{"formula": "Co₂VSi₂", "sg": "I4/mmm", "xc": "DFT-PBEsol", "density of electronic states g(E) within roughly 0.2 eV on either side of the Fermi level [states/eV per atom]": 0.705, "Voigt–Reuss–Hill shear modulus [GPa]": 81.68, "E_Hill [GPa]": 216.3, "elastic stiffness constant C11 [GPa]": 289.5, "elastic stiffness constant C12 [GPa]": 156.0, "elastic stiffness constant C13 [GPa]": 147.9}
{"formula": "LiLuSi₂O₆", "sg": "R3̄", "xc": "DFT-r2SCAN", "density ρ [g/cc]": 5.375, "avg. NN distance r_NN [Å]": 1.811, "lattice parameter along the a axis [Å]": 4.741, "cell parameter along the c axis [Å]": 15.91, "average distance d_avg from Si to the 3 nearest atoms [Å]": 1.733}